DFT results

Compound; Space group; Case; Theory; Remark; Result
Y5TeSe5; P-1, triclinic; neutral Kr in an interstitial position (Kr_i), supercell size: 33 atoms, reference: pure elements; LDA; doubtful: it includes the strain energy of another functional's geometry; defect formation enthalpy ΔHf 1.5 eV
hafnium bismuth telluride HfBiTe; R-3m, rhombohedral; nanosheet, 4 ML; r²SCAN+D3(BJ); -; cleavage energy 0.4 J m⁻²
Ti-W compound TiW3; Immm, orthorhombic; (010) slab, film 4.4 angstroms in thickness; PBEsol; -; vacuum work function 4.6 eV
tantalum tungsten molybdenum phosphide TaW2MoP4; P-6m2, hexagonal; (11-20) slab, film 6.5 angstroms in thickness; r²SCAN+SOC; -; DOS near EF (about ±0.2 eV) 0.747 states/eV per atom
NaH4O2I; P-1, triclinic; Se on the I site (Se_I), on 1 of 6 sublattice sites; HSE06; -; "a 5.985 Å; b lattice parameter 7.197 Å; unit cell dimension c 7.051 Å; average distance from the dopant site to its 4 nearest neighbors 2.576 Å; volume change per atom -2.017 %"
CaAuAgIn; F-43m; (110) surface, 4.9 Å film; HSE06; -; DOS near EF (about ±0.2 eV) 0.435 states/eV per atom
SnTeS4; Pmn21, orthorhombic; nanosheet, 3 ML; HISS; doubtful; me* 0.41 m0
Zr-Ni-Li compound Zr2Ni2Li; P4/mbm, tetragonal; -; HSE03; -; DOS near EF (about ±0.4 eV) 0.614 states/eV per atom
Ag-Cu-Al compound AgCu4Al2; I4/mmm, tetragonal; -; r2SCAN; -; heat of formation -0.1 eV per atom
Cu2Ag4AsPSe8; C2, monoclinic; -; PET-OMat-S+D3(BJ) (machine-learned potential); -; "maximum zone-centre vibrational frequency of the computational cell 354.4 1/cm; Ag2CuPSe4–Ag2CuAsSe4 mixing energy (I-4 endmembers as reference) 2.237 meV per atom"
Au6AgIn3; P21/m; (100) surface, 8.2 Å film; r²SCAN+SOC; doubtful: it includes the strain energy of another functional's geometry; specific surface energy 0.7 J m⁻²
W-Co-Ni compound WCoNi2; I4/mmm, tetragonal; -; EAM (force field); -; minimum optical phonon frequency ω_min at the Γ point (imaginary modes negative) 121.7 1/cm
zirconium oxide Zr2O; P-31m, trigonal; neutral H in an interstitial position (H_i), 27-atom supercell; HISS; -; DOS near EF (about ±0.4 eV) 0.232 states/eV per atom
Y-Zn-Al compound Y2Zn2Al; P4/mbm, tetragonal; (100) slab, film 13.8 angstroms in thickness; BLYP; -; computed electronic band gap 0.0 eV
Al5InAs2Sb4; P3m1, trigonal; Si on the Al site (Si_Al) (site 3 of 5), on 1 of 20 sublattice sites; PBEsol; doubtful: the moment doesn't fit the electron count, so bands are partly filled on this k-mesh; "net spin magnetisation per cell 0.557 Bohr magnetons; largest single-site spin moment (m_max) 0.097 Bohr magnetons"
Ba-Au compound Ba2Au3; R-3m, rhombohedral; -; LDA; -; DOS near EF (about ±0.2 eV) 0.527 states/eV per atom